- La3Pt2NiIn3 in P31m: DFT-HSE06 density of states within about 0.4 eV of the Fermi energy 0.544 states/eV per atom
- Zr2Co6B in #225, substitutional Cu impurity at the Co site, 1 in 24: r²SCAN+rVV10 density of states within about 0.4 eV of the Fermi energy 0.413 states/eV per atom, spin polarization near EF -51.71 %, net spin magnetisation per cell 9.453 Bohr magnetons, largest local magnetic moment (spin contribution) 0.917 Bohr magnetons
- YbNi4Cd in #216, substitutional Fe impurity at the Ni site, 1 in 16: OFR2 (remark: doubtful; 4f moments left out) density of states within about 0.4 eV of the Fermi energy 1.004 states/eV per atom, net spin magnetisation per cell 5.643 Bohr magnetons
- CuO in #131: LDA+U+SOC density of states within about 0.4 eV of the Fermi energy 0.508 states/eV per atom
- Ca5InGa2 in #69, neutral antisite Ca on the Ga sublattice, 32-atom cell: DFT-HSE06 density of states within about 0.4 eV of the Fermi energy 0.552 states/eV per atom
- Ti6Ru5Ir in #71: HISS density of states within about 0.4 eV of the Fermi energy 0.190 states/eV per atom
- In5AlN5As in P1, neutral O interstitial, 24-atom cell: mBEEF density of states within about 0.4 eV of the Fermi energy 0.057 states/eV per atom
- Rh4CuAl3 in #166: DFT-PBEsol density of states within about 0.4 eV of the Fermi energy 0.379 states/eV per atom
- Nb3Mo13 in #221, substitutional Re impurity at the Mo site (site 3 of 4), 1 in 26: vdW-DF2 density of states within about 0.4 eV of the Fermi energy 0.542 states/eV per atom
- PtSeTe in C2/m: TM density of states within about 0.4 eV of the Fermi energy 0.353 states/eV per atom
- Mn2Co2SiGe in #31: DFT-PBEsol (remark: doubtful: the average over energy may be far from the value at the Fermi level itself, and can even change the other way) density of states within about 0.4 eV of the Fermi energy 0.679 states/eV per atom
- W6IrCo in #200, neutral Co vacancy defect, 32-atom cell: DFT-r2SCAN density of states within about 0.4 eV of the Fermi energy 0.909 states/eV per atom, spin polarization near EF -1.26 %, net spin magnetisation per cell 8.086 Bohr magnetons, largest local magnetic moment (spin contribution) 1.744 Bohr magnetons
- AlB2-type ScB2, substitutional Cl impurity at the B site, 1 in 16: DFT-PBEsol density of states within about 0.4 eV of the Fermi energy 0.240 states/eV per atom
- B2 IrAl in #221, substitutional Sb impurity at the Ir site, 1 in 16: r²SCAN+rVV10 density of states within about 0.4 eV of the Fermi energy 0.330 states/eV per atom
- awaruite (Ni3Fe), substitutional Ta impurity at the Ni site, 1 in 24: DFT (LDA) density of states within about 0.4 eV of the Fermi energy 1.063 states/eV per atom, spin polarization near EF -53.90 %, largest local magnetic moment (spin contribution) 2.749 Bohr magnetons
- 1T-NbTe2, substitutional Bi impurity at the Te site, 25% Bi: WC density of states within about 0.4 eV of the Fermi energy 0.685 states/eV per atom
- Pt2Si3 in #194, substitutional Bi impurity at the Si site (6-fold site), 16.7% Bi: DFT-PBEsol density of states within about 0.4 eV of the Fermi energy 0.379 states/eV per atom
- Ba2AuSn3 in #69, substitutional Sb impurity at the Sn site (site 1 of 2), 1 in 12: WC density of states within about 0.4 eV of the Fermi energy 0.378 states/eV per atom
- IrNiSi4 in R-3m, Sb substituting for Si (4-fold site), 1 in 16: DFT-HSE06 density of states within about 0.4 eV of the Fermi energy 0.191 states/eV per atom
- Nb4Mn4Ni4Al3Ga in #215: DFT-HSE06 density of states within about 0.4 eV of the Fermi energy 0.531 states/eV per atom
- LaPtPdIn in P-6m2, Ag substituting for Pt, 1 in 8: DFT-PBEsol density of states within about 0.4 eV of the Fermi energy 0.505 states/eV per atom
- AuCu4Sn in #216, neutral Sn vacancy defect, 24-atom cell: HSEsol density of states within about 0.4 eV of the Fermi energy 0.286 states/eV per atom
- Nb2C in #164, substitutional Ti impurity at the Nb site, 1 in 18: DFT-r2SCAN density of states within about 0.4 eV of the Fermi energy 0.450 states/eV per atom
- PdCoSb4 in P21/c: DFT-HSE06 density of states within about 0.4 eV of the Fermi energy 0.303 states/eV per atom
- RuIr3Si2 in #26, substitutional Au impurity at the Ir site (next to 6 Ir, 2 Ru and 5 Si), 1 in 12: DFT-HSE06 density of states within about 0.4 eV of the Fermi energy 0.281 states/eV per atom
- Sr2ZnGa3Al4 in #115, substitutional Au impurity at the Ga site (4-fold site), 1 in 12: DFT-PBEsol density of states within about 0.4 eV of the Fermi energy 0.268 states/eV per atom
- Heusler TiCu2In in Fm-3m, neutral Cu-on-Ti antisite, 32-atom cell: DFT-PBEsol density of states within about 0.4 eV of the Fermi energy 0.471 states/eV per atom
- Rh6PtGa in #12, neutral Ga vacancy defect, 32-atom cell: HISS density of states within about 0.4 eV of the Fermi energy 0.721 states/eV per atom
- V5Se4 in #87, substitutional Si impurity at the vanadium site (12-fold site), 6.67% Si: AM05 density of states within about 0.4 eV of the Fermi energy 0.707 states/eV per atom
- SnGe5C2 in #1, neutral Sn vacancy defect, 32-atom cell: optB88-vdW density of states within about 0.4 eV of the Fermi energy 0.184 states/eV per atom
- L12 TiIr3, substitutional Ta impurity at the Ti site, 1 in 8: HSE12s density of states within about 0.4 eV of the Fermi energy 0.470 states/eV per atom
- Mg3TiRh4 in #123: TM density of states within about 0.4 eV of the Fermi energy 0.412 states/eV per atom